DFT results

PET-MAD-S 1.6 (machine-learned potential) run on half-Heusler MgAuSn [F-43m], at 6 GPa finished: wavenumber of the lowest-lying optical phonon at the Brillouin zone centre (negative if imaginary) = 153.1 cm⁻¹
SevenNet-l3i5 (machine-learned potential) run on rhombohedral bismuth manganese iron oxide Bi₂MnFeO₆ [R3] finished: wavenumber of the lowest-lying optical phonon at the Brillouin zone centre (negative if imaginary) = -194.1 cm⁻¹
PBEsol run on platinum selenide PtSe₂, 2D slab, +1.5% biaxial strain in its plane finished: wavenumber of the lowest-lying optical phonon at the Brillouin zone centre (negative if imaginary) = 177.0 cm⁻¹
rigid-ion Morse (force field) run on cubic BaSnO₃, +0.75% uniaxial strain along [110] finished: wavenumber of the lowest-lying optical phonon at the Brillouin zone centre (negative if imaginary) = 137.4 cm⁻¹
PBEsol run on tetragonal barium zirconium lead oxide Ba₂ZrPbO₆ [P4/mmm] finished: wavenumber of the lowest-lying optical phonon at the Brillouin zone centre (negative if imaginary) = 68.47 cm⁻¹
PBE run on CuO [P63mc] finished: wavenumber of the lowest-lying optical phonon at the Brillouin zone centre (negative if imaginary) = 74.81 cm⁻¹
PET-OMAD-S (machine-learned potential) run on In2 S1 Se1, 2D slab finished: wavenumber of the lowest-lying optical phonon at the Brillouin zone centre (negative if imaginary) = 30.15 cm⁻¹
PBE run on rock-salt ZnO [Fm-3m], +4.5% biaxial strain in the (001) plane finished: wavenumber of the lowest-lying optical phonon at the Brillouin zone centre (negative if imaginary) = -78.87 cm⁻¹, ε_∞ (isotropic average) = 5.654 [expt.: unstrained ZnO (wurtzite, P63mc): electronic permittivity 3.75]